Calculated properties

## a-InGaZnO (In:Ga:Zn = 1:3:6), Zn atom (neighbours O at 1.92, 1.93, 2.13 and 2.18 Å; nearest metal Zn at 2.86 Å; 2.14 Å from the defect) at an O vacancy (charge +1; the missing O was bonded to 1 Ga and 3 Zn; nearest metals Ga at 1.8 Å, Zn at 1.9 Å, Zn at 2.1 Å, Zn at 2.6 Å and Ga at 3.1 Å)
HSE06 on r2SCAN geometries results
remark: a learned potential made the glass; this form is never the stable one in HSE06
local s spin magnetization inside the PAW sphere: 0.008 electrons
p-orbital spin population in the atom's PAW sphere: 0.006 electrons
d component of the site-projected spin magnetisation (PAW sphere): 0.004 electrons

## Ni(iPr-dad) adsorbed on Si-terminated NiSi2(111), iPr-dad: 1,4-diisopropyl-1,4-diazabutadiene
r2SCAN+rVV10//rev-vdW-DF2 results
remark: the same calculation in rev-vdW-DF2 missed its lab check
E_f (vs. Ni(s), CH₄(g), NH₃(g), H₂(g)): 6.44 eV

## a-InGaZnO₄ (cooling rate 270 K/ps), O atom (bonded to 2 In and 1 Zn at 1.87 to 2.21 Å), sample 1, generated by quenching, no defect introduced
LAK on r2SCAN geometries results
remark: such values missed their lab check; a learned potential made the glass
¹⁷O quadrupole coupling C_Q (eQV_zz/h): 5.81 MHz

## Ir(c-CCHCHCHCH)(CH₂CHCHCH₂) adsorbate on the (111) facet of Ir
optB88-vdW//rev-vdW-DF2 results
remark: the same calculation in rev-vdW-DF2 missed its lab check
formation energy (reference species: Ir(s), CH₄(g), H₂(g)): 7.91 eV

## clean germanium (100) surface with p(2×2) ordering of buckled dimers, GeCl4 adsorbed, 1.28 nm² periodic slab model
HSE06-D3(BJ)//r2SCAN+rVV10 results
remark: not checked against measurements
E_ads of the molecule (negative = bound): -0.66 eV

## a-SiO₂ (4.1 OH/nm²), band of the O-H stretch of hydrogen-bonded OH bonded to Si (the 3rd highest in wavenumber of 3 such; one mode per cell) at the reacting site before the step O-H* + SiMe3Cl → O-SiMe3* + HCl, slab model with a cell area of 1.5 nm²
rev-vdW-DF2 results
remark: one small patch, and a learned potential made the glass
mean bond length ⟨r⟩ of the stretching bonds: 0.986 angstrom

## asymmetric 52.2° grain boundary (3 -4 0)/(2 -11 10) (Σ75) in L12 Al3Sc
PBEsol results
remark: not checked against measurements
grain boundary formation energy: 1.14 J/m²

## the gas-phase reaction AlEt3(NMe3) → AlEt3 + NMe3
r2SCAN-D4//PBE0-D3(BJ) results
remark: this method missed its lab check
enthalpy of bond dissociation at 298 K: 112.9 kJ mol⁻¹

## (0001) surface of ruthenium carrying 1.0 Cl per nm² on the terrace, etch step *RuO2Cl + *Cl → RuO2Cl2(g) (the Ru is an adatom, and takes Cl from the terrace), in-plane supercell area: 1.01 nm2
RPBE//r2SCAN+rVV10 results
remark: not checked against measurements; a structure isn't fully relaxed; the initial surface has a lower form
reaction energy with the product kept adsorbed in its lowest-energy geometry found: 0.56 eV

## gaseous TaF(OH)⁻, triplet, anion of: fluoro(hydroxo)tantalum
ωB97X-D3(BJ) results
remark: a ground state's spin is unsure
Ta-F internuclear distance: 1.931 angstrom
Ta-O internuclear distance: 1.920 angstrom
F–Ta–O angle: 180 °

## monoclinic HfO₂ (P2₁/c, #14), interstitial H neighboring interstitial H, charge 0, C1 symmetry, local vibrational mode: the 2nd highest of 4, a rattling of H2 mixed with its rotation, which is far from harmonic
r²SCAN results
ω_harm: 1249 1/cm
harmonic frequency with both H atoms of the defect replaced by D: 892 1/cm

## amorphous In-Ga oxide (In:Ga = 1:2), O atom (bonded to 1 In and 2 Ga; 3.32 Å from the defect) at interstitial H (charge -1; as a hydroxyl; nearest metals In at 2.6 Å, In at 2.8 Å, Ga at 2.9 Å, Ga at 3.0 Å and Ga at 3.4 Å)
HSE06 on r2SCAN geometries results
remark: such values missed their lab check; a learned potential made the glass; metals trap two of the electrons, and in HSE06 such forms are almost never as stable as charge +1
¹⁷O quadrupole coupling C_Q (eQV_zz/h): 5.64 MHz

## gas-phase dissociative ionization e⁻ + SnCl2(OiPr) → SnCl2⁺ + OiPr + 2 e⁻
ωB97M-V//ωB97X-D3(BJ) results
remark: not checked against measurements
thermochemical threshold Eth(0 K): 11.32 eV

## tetragonal (P42/nmc) Hf₀.₅Zr₀.₅O₂ co-doped with Al on 6.25% and Ga on 6.25% of the cation sites, with compensating vacancies on 3.12% of the O sites, zero stress, one Hf₁₄Zr₁₄Al₂Ga₂O₆₂ special quasirandom structure (SQS)
LDA results
remark: the same calculation in r2SCAN+rVV10 missed its lab check; the polar phase is strongly distorted; the tetragonal cell is distorted, and is tetragonal only on average
ΔE relative to the polar Pca2_1 phase: -36.5 meV per formula unit

## gaseous HfCpF3⁺, doublet, cation of: (cyclopentadienyl)trifluorohafnium
ωB97X-D3(BJ) results
shortest centre–ligand Hf–C bond distance: 2.583 angstrom
maximum centre-to-ligand Hf–C distance: 2.641 angstrom
centre-to-ligand Hf–F distance: 1.883 angstrom
minimum cyclopentadienyl–hafnium–fluorine angle: 106 °
θ_max(Cp–Hf–F): 113 °
smallest ∠(F–Hf–F): 108 °

## BP (F-43m, #216), glide on (111) with slip vector 1/2[1-10], glide-set plane
r²SCAN results
remark: not checked against measurements
unstable stacking fault energy γ_usf with relaxation only normal to the slip plane: 7363 mJ/m²
normalized displacement at the GSFE curve maximum, with atoms relaxed only normal to the fault plane: 0.5
maximum restoring stress, relaxation along the plane normal only: 87.92 GPa